crystal  system  method  remark  result
amorphous indium-gallium oxide (1:5 In:Ga)  O atom (bonded to 3 Ga; 3.88 Å from the defect) at an O vacancy holding one H (charge +1; as H on metal; the missing O was bonded to 4 Ga; nearest metals Ga at 1.9 Å, Ga at 2.2 Å, Ga at 2.3 Å, Ga at 2.5 Å and Ga at 3.3 Å)  r²SCAN  such values missed their lab check; a learned potential made the glass  C_Q (e²qQ/h) of ¹⁷O 5.54 MHz; EFG tensor asymmetry 0.21
amorphous indium-gallium oxide (2:1 In:Ga)  O atom (bonded to 2 In and 1 Ga; 2.86 Å from the defect) at interstitial H (charge -1; as H on metal; nearest metals Ga at 1.6 Å, In at 2.1 Å, Ga at 3.0 Å, Ga at 3.1 Å and Ga at 3.4 Å)  LAK on r2SCAN geometries  such values missed their lab check; a learned potential made the glass; usually not the lowest form at this charge  C_Q (e²qQ/h) of ¹⁷O 4.94 MHz
amorphous indium gallium zinc oxide with an atomic ratio of In:Ga:Zn = 3:1:1  O atom (bonded to 2 In and 1 Zn; 3.43 Å from the defect) at an O vacancy holding two H (charge +2; as one H on metal and a hydroxyl; the missing O was bonded to 1 In and 2 Ga; nearest metals Ga at 1.9 Å, Ga at 2.2 Å, In at 2.8 Å, In at 3.4 Å and In at 3.5 Å)  r²SCAN  such values missed their lab check; a learned potential made the glass  C_Q (e²qQ/h) of ¹⁷O 5.04 MHz; EFG tensor asymmetry 0.04
amorphous In-Ga-Zn oxide (In:Ga:Zn = 2:3:1)  O atom (neighbours Ga at 1.87 Å (which has 4 O), Zn at 2.06 Å (5 O), In at 2.15 Å (4 O), Zn at 2.34 Å (3 O); 2.36 Å from the defect) at an O vacancy with one H 2.9 Å away (charge -1; as H on metal; the missing O was bonded to 2 In and 2 Ga; the metals nearest to the vacant site are Zn at 0.9 Å, In at 2.2 Å, In at 2.4 Å, Ga at 2.6 Å and Zn at 3.4 Å)  LAK on r2SCAN geometries  such values missed their lab check; a learned potential made the glass; metals trap two of the electrons, and in HSE06 such forms are almost never as stable as charge +1  C_Q (e²qQ/h) of ¹⁷O 3.33 MHz; EFG tensor asymmetry 0.63
amorphous indium gallium zinc oxide with an atomic ratio of In:Ga:Zn = 1:4:1  O atom (bonded to 1 In, 2 Ga and 1 Zn; 2.57 Å from the defect) at an O vacancy holding one H (charge +1; as H on metal; the missing O was bonded to 1 In, 2 Ga and 1 Zn; nearest metals Ga at 1.8 Å, Zn at 2.1 Å, Ga at 2.3 Å, In at 2.4 Å and Ga at 3.5 Å)  HSE06 on r2SCAN geometries  such values missed their lab check; a learned potential made the glass  C_Q (e²qQ/h) of ¹⁷O 1.71 MHz
amorphous Ga-Zn oxide (Ga:Zn = 5:1)  O atom (bonded to 2 Ga and 1 Zn; 2.89 Å from the defect) at interstitial H (charge +1; as a hydroxyl; nearest metals Ga at 2.3 Å, Ga at 2.8 Å, Ga at 2.9 Å, Zn at 2.9 Å and Ga at 3.1 Å)  r²SCAN  such values missed their lab check; a learned potential made the glass  C_Q (e²qQ/h) of ¹⁷O -3.01 MHz; EFG tensor asymmetry 0.45
amorphous indium-gallium oxide (1:2 In:Ga)  O atom (bonded to 1 In and 2 Ga; 3.94 Å from the defect) at an O vacancy holding two H (charge 0; as two H on metals; the missing O was bonded to 1 In and 2 Ga; nearest metals Ga at 2.0 Å, Ga at 2.2 Å, In at 2.3 Å, Ga at 2.8 Å and Ga at 3.5 Å)  LAK on r2SCAN geometries  such values missed their lab check; a learned potential made the glass  C_Q (e²qQ/h) of ¹⁷O 4.07 MHz
amorphous indium gallium zinc oxide with an atomic ratio of In:Ga:Zn = 5:1:6  O atom (bonded to 1 In and 3 Zn; 2.96 Å from the defect) at an O vacancy with one H 3.7 Å away (charge -1; as H on metal; the missing O was bonded to 2 In and 2 Zn; the metals nearest to the vacant site are Zn at 1.8 Å, In at 2.0 Å, Zn at 2.3 Å, In at 2.7 Å and In at 3.4 Å)  r²SCAN  such values missed their lab check; a learned potential made the glass; it may ionize in a larger cell; metals trap two of the electrons, and in HSE06 such forms are almost never as stable as charge +1; the sign means little, as η is near 1  C_Q (e²qQ/h) of ¹⁷O -2.36 MHz; EFG tensor asymmetry 0.94
amorphous indium gallium zinc oxide with an atomic ratio of In:Ga:Zn = 3:2:1  O atom (bonded to 1 In and 2 Ga; 2.74 Å from the defect) at an O vacancy holding two H (charge 0; as two H on metals; the missing O was bonded to 1 In, 1 Ga and 1 Zn; nearest metals Ga at 1.8 Å, Zn at 1.9 Å, In at 2.2 Å, Ga at 3.2 Å and Ga at 3.5 Å)  r²SCAN  such values missed their lab check; a learned potential made the glass  C_Q (e²qQ/h) of ¹⁷O 5.25 MHz; EFG tensor asymmetry 0.12
amorphous indium-gallium oxide (3:1 In:Ga)  O atom (bonded to 4 In; 2.98 Å from the defect) at an O vacancy (charge 0; the missing O was bonded to 4 In; nearest metals In at 1.8 Å, In at 2.0 Å, In at 2.4 Å, In at 2.6 Å and In at 3.3 Å)  HSE06 on r2SCAN geometries  such values missed their lab check; a learned potential made the glass; it may ionize in a larger cell  C_Q (e²qQ/h) of ¹⁷O -2.67 MHz
amorphous indium-zinc oxide (1:2 In:Zn)  O atom (bonded to 2 In and 2 Zn; 2.76 Å from the defect) at an O vacancy with two H 4.3 Å away (charge 0; as two H on metals; the missing O was bonded to 4 In; the metals nearest to the vacant site are In at 2.2 Å, In at 2.7 Å, In at 2.7 Å, In at 2.9 Å and Zn at 3.0 Å)  r²SCAN  such values missed their lab check; a learned potential made the glass; includes a lasting rearrangement of the glass  C_Q (e²qQ/h) of ¹⁷O 1.73 MHz; EFG tensor asymmetry 0.23
amorphous In-Ga-Zn oxide (In:Ga:Zn = 1:3:6)  O atom (bonded to 2 In and 1 Zn; to 3 In and 1 Zn without the defect; 3.63 Å from the defect) at interstitial H (charge -1; as a hydroxyl; nearest metals Zn at 2.5 Å, Zn at 2.6 Å, In at 2.7 Å, In at 2.8 Å and In at 3.1 Å)  r²SCAN  such values missed their lab check; a learned potential made the glass; metals trap two of the electrons, and in HSE06 such forms are almost never as stable as charge +1  C_Q (e²qQ/h) of ¹⁷O -3.78 MHz; EFG tensor asymmetry 0.64
amorphous indium gallium zinc oxide with an atomic ratio of In:Ga:Zn = 1:3:2  O atom (bonded to 1 Ga and 4 Zn; to 4 Zn without the defect; 2.89 Å from the defect) at interstitial H (charge -1; as H on metal; nearest metals In at 1.9 Å, Ga at 1.9 Å, Zn at 2.0 Å, Ga at 3.1 Å and Ga at 3.3 Å)  r²SCAN  such values missed their lab check; a learned potential made the glass; usually not the lowest form at this charge; the sign means little, as η is near 1  C_Q (e²qQ/h) of ¹⁷O 2.13 MHz; EFG tensor asymmetry 0.95
amorphous gallium-zinc oxide (1:5 Ga:Zn)  O atom (bonded to 1 Ga and 2 Zn; 3.01 Å from the defect) at an O vacancy (charge 0; the missing O was bonded to 1 Ga and 2 Zn; nearest metals Zn at 1.6 Å, Zn at 1.6 Å, Ga at 1.6 Å, Zn at 3.2 Å and Zn at 3.4 Å)  LAK on r2SCAN geometries  such values missed their lab check; a learned potential made the glass; the sign means little, as η is near 1  C_Q (e²qQ/h) of ¹⁷O 4.26 MHz
amorphous indium gallium zinc oxide with an atomic ratio of In:Ga:Zn = 1:1:4  O atom (bonded to 1 In, 1 Ga and 1 Zn; 2.92 Å from the defect) at interstitial H (charge +1; as a hydroxyl; nearest metals Zn at 2.3 Å, Ga at 2.6 Å, Ga at 2.7 Å, In at 2.9 Å and Zn at 2.9 Å)  r²SCAN  such values missed their lab check; a learned potential made the glass  C_Q (e²qQ/h) of ¹⁷O 4.53 MHz; EFG tensor asymmetry 0.73
amorphous indium-gallium oxide (1:1 In:Ga)  O atom (bonded to 2 In and 1 Ga; 3.42 Å from the defect) at an O vacancy (charge 0; the missing O was bonded to 3 Ga; nearest metals Ga at 1.4 Å, Ga at 1.9 Å, Ga at 2.3 Å, In at 3.4 Å and Ga at 3.7 Å)  r²SCAN  such values missed their lab check; a learned potential made the glass  C_Q (e²qQ/h) of ¹⁷O 5.87 MHz; EFG tensor asymmetry 0.30